Hf1 Se4 Ta1, atomically thin sheet, with -3% equibiaxial strain applied in the sheet plane
functional: PBEsol
DOS near EF (about ±0.4 eV): 0.363 states/eV per atom

Bi1 Sb3 Se3 Te3 (Cm, #8), substitutional Ti on the Sb site (site 1 of 3), 1 in every 9 substituted
functional: PBE+D3(BJ)
ΔE_sub: -1.26 eV

SnSSe (P3m1), sheet, 3 layers
functional: PBE+D3(BJ)
⟨dNN⟩: 2.644 Å
height difference Δz between the highest and lowest atoms: 14.94 Å
average interlayer distance d: 5.928 Å

HfMoN2 (P-6m2), neutral Mo vacancy, 36-atom cell
functional: revPBE
DOS near EF (about ±0.4 eV): 0.476 states/eV per atom

NiSb2 (Pnnm), neutral Ni vacancy, 24-atom cell, Ni-rich
functional: AM05
remark: doubtful: it includes the strain energy of another functional's geometry
E_form: 1.62 eV

Ag1 Cu2 Ni1 (I-4m2, #119)
functional: PET-OMat-S (machine-learned potential)
bulk elastic modulus: 142 GPa

Cd2 Te3 Zn1 (I-4m2, #119)
functional: PBE
volume per atom: 33.9 Å³/atom

As1 In1 (Pa-3, #205), (001) facet, d_slab = 3.7 Å
functional: r²SCAN
EA: 3.57 eV
experiment: As1 In1 (zincblende, F-43m): electron affinity 4.9 eV (298 K)

Cd1 Pb1 S1 Se1 (R3m, #160), (11-20) facet, d_slab = 4.1 Å
functional: HSE06@PBE
ionization potential (IP): 5.70 eV

S2 Sn1 Ta1 (P63/mmc, #194), neutral O in an interstitial position, supercell size: 32 atoms
functional: PBEsol
DOS near EF (about ±0.4 eV): 0.302 states/eV per atom

Mg1 Ti1 (Pm-3m, #221), (110) facet, d_slab = 9.4 Å
functional: r²SCAN
work function: 3.67 eV

S3 Se1 Sn2 (Imm2, #44), substitutional N on the S site (site 3 of 3), 1 in every 12 substituted
functional: r²SCAN+rVV10
remark: doubtful: it includes the strain energy of another functional's geometry
ΔE_sub: 2.74 eV

half-Heusler ZrCoBi
functional: SCAN
calculated E_gap: 1.17 eV

BiSbTe3 (R3m), sheet, 1 layer
functional: LDA
EA: 4.59 eV

LiAg3O2 (Ibam), neutral O interstitial, 24-atom cell, from the pure elements
functional: PBEsol
remark: doubtful: it includes the strain energy of another functional's geometry
E_form: 1.00 eV

C1 Nb1 V1 (P3m1, #156)
functional: LDA
volume per atom: 12.1 Å³/atom

Bi2 In1 Sb1 Te6 (Pm, #6), atomically thin sheet, number of layers: 2
functional: PBE+D3(BJ)
remark: doubtful
ionization potential (IP): 4.96 eV

Ga4AlP5 (I-4), (100) surface, 17.4 Å film
functional: PBE+D3
ionization potential (IP): 4.51 eV

Ta (Im-3m, #229), (110) facet, d_slab = 7.0 Å
functional: PBEsol
⟨dNN⟩: 2.786 Å
separation of the film's two opposite outermost atomic planes: 4.500 Å
shortest interatomic distance: 2.786 Å

F1 Nb1 Sb1 (R3m, #160), (11-20) facet, d_slab = 6.1 Å
functional: PBE
DOS near EF (about ±0.2 eV): 0.431 states/eV per atom

zinc-blende InP (F-43m, #216), neutral missing P atom, in the phosphorus-rich limit, using a cell of 32 atoms
functional: r²SCAN+D4
remark: doubtful: it includes the strain energy of another functional's geometry
E_form: 3.27 eV

As8 Ga2 In8 N1 P1 (C2, #5)
functional: MACE-MPA-0+D3(BJ) (machine-learned potential)
formation energy from the elements: -0.14 eV/atom

B1 LaAs
functional: HSE03
remark: doubtful: the step to a band edge, which was taken from another method's bands, may not hold here
calculated E_gap: 0.00 eV

As3 Ga4 P1 (P-43m, #215)
functional: GFN1-xTB (tight binding)
volume per atom: 23.6 Å³/atom

LiAuSn2 (P-3m1), (10-10) surface, 7.4 Å film
functional: PET-OMAD-S (machine-learned potential)
γ_surf: 0.62 J m⁻²

As1 Ga1 In1 Sb1 (P3m1, #156)
functional: PBEsol
lattice constant a: 4.293 Å
cell parameter along the c axis: 7.150 Å

As2 Cr1 K1 S7 (C2, #5)
functional: PBEsol0
calculated E_gap: 2.78 eV

fcc Ti, (111) facet, d_slab = 14.2 Å
functional: PBE
⟨dNN⟩: 2.824 Å
separation of the film's two opposite outermost atomic planes: 11.65 Å
shortest interatomic distance: 2.787 Å

O6 Sc1 Y3 (R3, #146), substitutional Ba on the Y site (site 1 of 3), 1 in every 9 substituted
functional: r²SCAN
total spin moment per cell: 1 Bohr magnetons
maximum local spin moment: 0.201 Bohr magnetons

RuIr, (0001) film, about 9 Å thick ({0001} on the underlying hexagonal axes), with Rh for the outermost Ir
functional: PBE
DOS near EF (about ±0.2 eV): 1.213 states/eV per atom

tetragonal WSi2, neutral O in an interstitial position, supercell size: 27 atoms
functional: PBE
maximum host-atom displacement: 0.262 Å

C5 Hf6 (C2/m, #12), substitutional B on the C site (site 3 of 3), 1 in every 15 substituted
functional: PBEsol
ΔE_sub: 1.29 eV